DFT results

A Zn atom (with a share of the trapped electrons; neighbours O at 1.94, 2.10 and 2.41 Å; nearest metal Ga at 2.43 Å; 2.78 Å from the defect) at interstitial H (charge -1; as a hydroxyl; nearest metals In at 2.6 Å, Zn at 2.8 Å, In at 2.8 Å, In at 2.9 Å and In at 3.0 Å) in a-InGaZnO (In:Ga:Zn = 3:1:1) was studied in LAK ΔSCF on r2SCAN geometries (remark: not checked against measurements; a learned potential made the glass; it may ionize in a larger cell; metals trap two of the electrons, and in HSE06 such forms are almost never as stable as charge +1; includes a lasting rearrangement of the glass; without the cell's charged background, about 0.2 eV higher per unit of positive charge), where its Zn 2p XPS binding energy shift vs. the mean over Zn atoms in the defect-free film equals -0.06 eV.
Within PBEsol, beryllium and tin co-doped AlN, rocksalt phase, at 4.17% and 4.17% of the cation sites, respectively (zero stress, one Al44Be2Sn2N48 special quasirandom structure (SQS)) (remark: the same calculation in r2SCAN+rVV10 missed its lab check) is found to have a total energy difference with respect to the wurtzite phase of 265.3 meV per formula unit.